Simulation summary

transition-state theory on r2SCAN+rVV10 gives the reaction CoCp2 → Co(C5H5)* + C5H5* (CoCp2 = bis(cyclopentadienyl)cobalt) on bare copper(111) (0.88 nm² supercell, gas pressure 10 Pa) (remark: this method missed its lab check on sticking probabilities; a higher saddle may lie on the way; an unconfirmed saddle; crowded by its periodic images; the product can fall back, so it assumes a further step that takes 1 s; with estimated vibrations) a log10 of net reaction events per site per second at 150 °C, disregarding competing reactions of -1.7, a log10 of net reaction events per site per second at 250 °C, disregarding competing reactions of -1.3, a log10 of net reaction events per site per second at 350 °C, disregarding competing reactions of -1.3 and a log10 of net reaction events per site per second at 450 °C, disregarding competing reactions of -2.8.

transition-state theory on r2SCAN+rVV10 gives the reaction MoO2Cl2 → MoO2Cl2* (between the inhibitors) at a full inhibitor layer of butylamine (bound by BuNH2 → C4H10N* + ½ H2; 5.9 per nm²), less one molecule per cell, on bare molybdenum(110) (1.54 nm² supercell, gas pressure 10 Pa) (remark: not checked against measurements; from a constrained structure, not a true saddle; the adsorbed precursor is ionized, so this holds only at about one per cell; the inhibitors move aside, over an unknown barrier; the top may be a constrained point on the way into the layer; with estimated vibrations) a log10 of net reaction events per site per second at 250 °C, disregarding competing reactions of -3.3, a log10 of net reaction events per site per second at 400 °C, disregarding competing reactions of -2.6 and a log10 of net reaction events per site per second at 550 °C, disregarding competing reactions of -2.2.

transition-state theory on r2SCAN+rVV10 gives the reaction RuO4 → RuO3* + O* at a full inhibitor layer of HCOOH (bound by HCOOH → CHO2* + ½ H2; 7.6 per nm²), less one molecule per cell, on bare ruthenium(0001) (1.57 nm² supercell, gas pressure 10 Pa) (remark: not checked against measurements; its electronic state is in doubt; the inhibitors move aside, over an unknown barrier; the product can fall back, so it assumes a further step that takes 1 s; with estimated vibrations) a log10 of net reaction events per site per second at 150 °C, disregarding competing reactions of -3.1, a log10 of net reaction events per site per second at 250 °C, disregarding competing reactions of -2.4 and a log10 of net reaction events per site per second at 350 °C, disregarding competing reactions of -1.9.

transition-state theory on rev-vdW-DF2//r2SCAN+rVV10 gives the reaction N-H* + Hf(NMe2)4 → N-Hf(NMe2)3* + HNMe2 (Hf(NMe2)4 = tetrakis(dimethylamido)hafnium) at a full inhibitor layer of butanoic acid (bound by nPrCOOH + NH2* → C4H7O2* + NH3; 4.3 per nm²) on amorphous Si3N4 surface with 4.3 NH2 nm⁻² and 4.3 NH nm⁻² (1.16 nm² supercell, gas pressure 10 Pa) (remark: not checked against measurements; from a constrained structure, not a true saddle; its edge-sharing tetrahedra may be unusually reactive; one patch of a glass that a learned potential made; the final products' energy is unknown; the slab has a lower form; with estimated vibrations) a log10 of net reaction events per site per second at 150 °C, disregarding competing reactions of -61.0, a log10 of net reaction events per site per second at 250 °C, disregarding competing reactions of -50.6 and a log10 of net reaction events per site per second at 350 °C, disregarding competing reactions of -43.6.

transition-state theory on r2SCAN+rVV10 predicts that the reaction [C2H3O2]* + Hf(OtBu)4 → OtBu* + [C2H3O2]Hf(OtBu)3* (Hf(OtBu)4 = tetrakis(tert-butoxo)hafnium) at a full inhibitor layer of acetic acid (bound by AcOH + OH* → C2H3O2* + H2O; 6.7 per nm²), less one molecule per cell, on amorphous HfO2 surface with an OH density of 6.7 nm⁻² (1.19 nm² supercell, gas pressure 10 Pa) (remark: not checked against measurements; crowded by its periodic images; from a constrained structure, not a true saddle; one patch of a glass that a learned potential made; other bonds change too; the product can fall back, so it assumes a further step that takes 1 s; with estimated vibrations) has a log10 of net reaction events per site per second at 150 °C, disregarding competing reactions of -13.6, a log10 of net reaction events per site per second at 250 °C, disregarding competing reactions of -12.2 and a log10 of net reaction events per site per second at 350 °C, disregarding competing reactions of -12.7.

transition-state theory on HSE06-D3(BJ)//r2SCAN+rVV10 gives the reaction O-H* + Mo(PhEt)2 → O-Mo(PhEt)(PhEt·H)* (Mo(PhEt)2 = bis(ethylbenzene)molybdenum) at a full inhibitor layer of ethanol (bound by EtOH + OH* → C2H5O* + H2O; 5.4 per nm²), less one molecule per cell, on amorphous Al2O3 surface with an OH density of 7.2 nm⁻² (1.11 nm² supercell, gas pressure 10 Pa) (remark: not checked against measurements; a spectator ligand has slipped on or left its metal; an unconfirmed saddle; crowded by its periodic images; one patch of a glass that a learned potential made; the product can fall back, so it assumes a further step that takes 1 s; the slab has a lower form; with estimated vibrations) a log10 of net reaction events per site per second at 150 °C, disregarding competing reactions of -36.4, a log10 of net reaction events per site per second at 250 °C, disregarding competing reactions of -32.6 and a log10 of net reaction events per site per second at 350 °C, disregarding competing reactions of -29.9.

transition-state theory on r2SCAN+rVV10 predicts that the reaction O-H* + AlEt3 → O-AlEt2* + C2H6 (AlEt3 = triethylaluminium) on amorphous SiO2 surface with an OH density of 4.1 nm⁻² (1.45 nm² supercell, gas pressure 10 Pa) (remark: this method missed its lab check on sticking probabilities; one patch of a glass that a learned potential made; the slab has a lower form) has a log10 of net reaction events per site per second at 150 °C, disregarding competing reactions of 4.4, a log10 of net reaction events per site per second at 250 °C, disregarding competing reactions of 4.3, a log10 of net reaction events per site per second at 350 °C, disregarding competing reactions of 4.3 and a log10 of net reaction events per site per second at 450 °C, disregarding competing reactions of 4.2.

transition-state theory on r2SCAN+rVV10 gives the reaction Mo(NtBu)2(NMe2)2 → Mo(NtBu)2(NMe2)* + NMe2* (Mo(NtBu)2(NMe2)2 = bis(tert-butylimido)bis(dimethylamido)molybdenum) at a full inhibitor layer of acetic acid (bound by AcOH → C2H3O2* + ½ H2; 7.4 per nm²) on bare W(110) (1.48 nm² cell, gas at 10 Pa) (remark: not checked against measurements; from a constrained structure, not a true saddle; the final products' energy is unknown; the inhibitors move aside, over an unknown barrier; with estimated vibrations) a log10 of net reaction events per site per second at 150 °C, disregarding competing reactions of -84.4, a log10 of net reaction events per site per second at 250 °C, disregarding competing reactions of -69.6 and a log10 of net reaction events per site per second at 350 °C, disregarding competing reactions of -59.4.

transition-state theory on optB88-vdW//r2SCAN+rVV10 gives the reaction C5H14NSi* + H2 → SiMe3(NMe2) + H* at a full inhibitor layer of (dimethylamino)trimethylsilane (bound by SiMe3(NMe2) → SiC5H14N* + ½ H2; 1.8 per nm²) on bare platinum(111) (1.67 nm² supercell, gas pressure 10 Pa) (remark: r2SCAN+rVV10 missed its lab check on layers' densities and losses; the loss may only thin the layer) a log10 of net reaction events per site per second at 150 °C, disregarding competing reactions of -1.3, a log10 of net reaction events per site per second at 250 °C, disregarding competing reactions of -0.3, a log10 of net reaction events per site per second at 350 °C, disregarding competing reactions of 0.3 and a log10 of net reaction events per site per second at 450 °C, disregarding competing reactions of 0.8.